Task: estimate the r2SCAN result for BeHg<sub>3</sub>TeS<sub>3</sub> (R3m, No. 160).
Answer: formation energy -0.37 eV/atom

Task: estimate the r2SCAN result for Li3PTe4 (P-43m).
Answer: formation energy -0.57 eV/atom

Q: What does r2SCAN give for LaAs2 (P21/c) (remark: doubtful: it includes the strain energy of another functional's geometry)?
A: The formation energy is -1.24 eV/atom.

Q: What does optPBE-vdW give for LaOsSi<sub>3</sub> (I4mm, No. 107)?
A: The formation energy is -0.60 eV/atom.

Task: estimate the PBEsol result for K<sub>3</sub>HCl<sub>2</sub> (P-3m1, No. 164).
Answer: formation energy -1.39 eV/atom

Task: estimate the HSE06 result for MoW<sub>2</sub>Ru<sub>3</sub>Ni<sub>6</sub> (C2/m, No. 12).
Answer: formation energy 0.06 eV/atom

Q: What does r2SCAN give for wolframite-type gallium niobate?
A: The formation energy is -2.61 eV/atom.

Q: What does PBEsol give for RbVCl6 (F-43m)?
A: The formation energy is -1.30 eV/atom.

Q: What does PET-OMat-S (machine-learned potential) give for MoRuRhSi (I4/mmm, No. 139)?
A: The formation energy is -0.44 eV/atom.

Task: estimate the optB88-vdW result for MgLuNi<sub>2</sub>P<sub>2</sub> (P-3m1, No. 164) (remark: doubtful: it includes the strain energy of another functional's geometry).
Answer: formation energy -0.88 eV/atom

Task: estimate the PBEsol+D3(BJ) result for mercuric fluoride (Pnma, No. 62).
Answer: formation energy -1.60 eV/atom
In the lab, HgF2 (Fm-3m) shows a formation enthalpy of -422.58 kJ/mol (298 K).

Q: What does r2SCAN+SOC give for AgInSn<sub>2</sub> (P4/mmm, No. 123)?
A: The formation energy is 0.13 eV/atom.

Task: estimate the r2SCAN result for Al<sub>4</sub>N<sub>3</sub>As (R-3m, No. 166).
Answer: formation energy -0.80 eV/atom

Task: estimate the SOGGA result for CsNa2Bi (Fm-3m).
Answer: formation energy -0.33 eV/atom

Q: What does RPA@PBEsol give for Ni<sub>3</sub>PtAu<sub>4</sub> (R-3m, No. 166) (remark: doubtful: it includes the strain energy of another functional's geometry)?
A: The formation energy is 0.10 eV/atom.

Task: estimate the HSE06 result for In4PAs3 (C2/m).
Answer: formation energy -0.07 eV/atom

Q: What does r2SCAN give for CsRbH<sub>2</sub>Br<sub>4</sub> (I422, No. 97)?
A: The formation energy is -1.27 eV/atom.

Q: What does RPA@r2SCAN give for Pt4Al3Ga (Im-3m)?
A: The formation energy is -0.84 eV/atom.

Q: What does OFR2 give for Ni<sub>2</sub>Ag<sub>2</sub>SnSb (P4mm, No. 99)?
A: The formation energy is 0.04 eV/atom.

Task: estimate the PET-OMat-S (machine-learned potential) result for VTi<sub>3</sub>C<sub>4</sub> (Cmmm, No. 65).
Answer: formation energy -0.78 eV/atom

Q: What does vdW-DF2 give for Sc<sub>6</sub>SbAs<sub>3</sub>Se<sub>2</sub> (C2, No. 5)?
A: The formation energy is -1.35 eV/atom.

Task: estimate the HSE06 result for Cd<sub>5</sub>ZnS<sub>4</sub>Se<sub>2</sub> (Cm, No. 8).
Answer: formation energy -0.79 eV/atom

Task: estimate the r2SCAN+D3(BJ)-ATM result for Ba<sub>2</sub>YLuO<sub>5</sub> (P1, No. 1).
Answer: formation energy -3.41 eV/atom

Task: estimate the PBEsol result for MoReSi (P-62m, No. 189).
Answer: formation energy -0.26 eV/atom

Task: estimate the PBEsol result for TiAlH<sub>6</sub> (R-3, No. 148).
Answer: formation energy 0.06 eV/atom

Q: What does SCAN give for rubidium dibromoiodide (P6<sub>3</sub>/mmc, No. 194)?
A: The formation energy is -1.20 eV/atom.

Q: What does PBEsol give for SnNiSb (F-43m, No. 216)?
A: The formation energy is -0.14 eV/atom.

Q: What does HSE06 give for MnCo4Ga3 (R-3m) (remark: doubtful)?
A: The formation energy is -0.21 eV/atom.

Task: estimate the HSE06 result for VMnAs (P4/nmm, No. 129).
Answer: formation energy -0.55 eV/atom

Q: What does SevenNet-0 (machine-learned potential) give for TiSn<sub>2</sub>O<sub>6</sub> (P-31m, No. 162)?
A: The formation energy is -2.02 eV/atom.

Q: What does HSE06 give for Bi<sub>2</sub>AsS (R-3m, No. 166)?
A: The formation energy is 0.00 eV/atom.

Task: estimate the r2SCAN+SOC result for HfNbRuZn (I4/mmm).
Answer: formation energy -0.28 eV/atom